Calculated properties

HfZrO4 in Pc, complex of substitutional Ga on the Hf site and substitutional F on the O site, polar orthorhombic phase, Hf and Zr in alternate (001) planes, charge -1, spin 1/2, on the O site with 2 Hf and 1 Zr at a mean 2.11 Å, about C1 symmetry, nucleus: O with 1 Ga at 1.97 Å, 1 Hf at 2.09 Å and 1 Zr at 2.10 Å, 1.97 Å from the atom with the most spin
functional: HSE
remark: this charge is never the stable one
principal component of A(¹⁷O) with the smallest absolute value: -102 MHz
¹⁷O principal hyperfine coupling constant (middle by magnitude): -102 MHz
¹⁷O principal hyperfine coupling constant (largest in magnitude): -137 MHz
core correction A1c to the ¹⁷O Fermi-contact hyperfine coupling: 8.21 MHz

theta-Al2O3, complex of substitutional Mg on the Al site and substitutional Ga on the Al site, charge +1, spin 1, on the Al site with 4 O at a mean 1.77 Å and the Al site with 6 O at a mean 1.93 Å, about C1 symmetry, nucleus: O with 2 Al at 1.83 to 1.97 Å and 1 Mg at 2.10 Å, 3.18 Å from the atom with the most spin
functional: HSE
principal component of A(¹⁷O) with the smallest absolute value: 35.2 MHz
¹⁷O principal hyperfine coupling constant (middle by magnitude): 35.8 MHz
¹⁷O principal hyperfine coupling constant (largest in magnitude): -147 MHz
core correction A1c to the ¹⁷O Fermi-contact hyperfine coupling: 51.0 MHz

monoclinic HfO2 in P21/c, Lu on Hf's site next to Nb on Hf's site, charge -1, spin 1/2, about C1 symmetry, nucleus: O with 1 Hf at 2.01 Å, 1 Nb at 2.02 Å and 1 Lu at 2.25 Å, 2.02 Å from the atom with the most spin
functional: HSE
principal component of A(¹⁷O) with the smallest absolute value: -6.57 MHz
¹⁷O principal hyperfine coupling constant (middle by magnitude): 7.61 MHz
¹⁷O principal hyperfine coupling constant (largest in magnitude): 8.68 MHz
core correction A1c to the ¹⁷O Fermi-contact hyperfine coupling: 2.05 MHz

β-Ga2O3, complex of substitutional Mg on the Ga site and substitutional Mg on the Ga site, charge +1, spin 3/2, on the Ga site with 6 O at a mean 2.00 Å and the Ga site with 6 O at a mean 2.00 Å, about C1 symmetry, nucleus: O with 2 Ga at 1.90 Å and 1 Mg at 2.11 Å, 4.93 Å from the atom with the most spin
functional: HSE
principal component of A(¹⁷O) with the smallest absolute value: 11.2 MHz
¹⁷O principal hyperfine coupling constant (middle by magnitude): 11.5 MHz
¹⁷O principal hyperfine coupling constant (largest in magnitude): -90.3 MHz
core correction A1c to the ¹⁷O Fermi-contact hyperfine coupling: 29.1 MHz